Simulation summary

Q: What does DFT-PBEsol give for BaPt<sub>3</sub>P (P4mm, #99)?
A: The bulk modulus B is 136 GPa.

Task: estimate the DFT (LDA) result for HfIr2In (P4/mmm).
Answer: E<sub>form</sub> -0.62 eV/atom

Q: What does r2SCAN+SOC give for Ta<sub>2</sub>NbWGe<sub>2</sub>Si<sub>6</sub> (I4mm, #107)?
A: The average DOS within approximately ±0.4 eV of the Fermi level is 0.252 states/eV per atom.

Q: What does DFT (r2SCAN) give for BeCd<sub>2</sub>ZnTe<sub>4</sub> (R3m, #160)?
A: The volume per atom is 30.3 Å^3/atom.

Task: estimate the DFT (r2SCAN) result for AgAuPbO<sub>2</sub> (C2/c, #15).
Answer: CBM effective mass 0.44 m_e

Q: What does r2SCAN50 give for ScAsSe3 (P21/m)?
A: The volume per atom is 24.4 Å^3/atom.

Task: estimate the LDA+U result for Li<sub>2</sub>GaScO<sub>4</sub> (I-4, #82).
Answer: computed smallest direct gap 4.546 eV

Q: What does hybrid DFT (HSE06) give for LiVSeS2 (Cm)?
A: The a-axis length is 12.62 Å, the b is 3.731 Å, the unit-cell edge length c is 5.667 Å, the ρ<sub>calc</sub> is 2.814 g/cm3, the mean nearest-neighbour distance is 2.201 Å and the mean nearest-neighbour distance of Se is 2.165 Å.

Q: What does AM05 give for SrCaZnGa (Amm2)?
A: The E<sub>form</sub> is -0.27 eV/atom.

Task: estimate the PET-OMAD-S (machine-learned potential) result for AlB<sub>2</sub>N<sub>2</sub>P (I-4m2, #119) (+3% strain applied along the [001] axis).
Answer: energy relative to the unstrained structure 8.200 meV/atom and uniaxial stress (+ tensile, − compressive) 9.281 GPa

Q: What does DFT (r2SCAN) give for barium nickel trioxide (P6$_3$mc) (+2.4% uniaxial strain along [1-100], other dimensions held)?
A: The computed smallest direct gap is 1.734 eV.

Q: What does AM05 give for ordered GeS<sub>0.5</sub>Se<sub>0.25</sub>Te<sub>0.25</sub> (C2/m, #12) (cell parameters taken from Sn<sub>4</sub>S<sub>2</sub>SeTe)?
A: The computed band gap is 0.19 eV.

Task: estimate the SevenNet-l3i5 (machine-learned potential) result for LaNiGa (C2/m, #12).
Answer: wavenumber of the lowest-lying optical phonon at the Brillouin zone centre (negative if imaginary) 57.43 cm-1

Q: What does hybrid DFT (HSE06) give for MgHgBeS<sub>3</sub> (Imm2, #44) (ε<sub>biax</sub> = -1.5% in the (001) plane)?
A: The d<sub>max</sub> from Hg to its first coordination shell is 2.531 Å and the lattice strain perpendicular to the (001) planes is 1.643 %.

Task: estimate the MACE-MPA-0 (machine-learned potential) result for Mg<sub>2</sub>AuCu (Fm-3m, #225) (remark: without LO-TO splitting).
Answer: maximum zone-center phonon frequency (no LO-TO splitting) 255 cm-1

Task: estimate the SCAN+rVV10 result for Ba2CaSe3 (P-3m1).
Answer: E<sub>form</sub> -2.30 eV/atom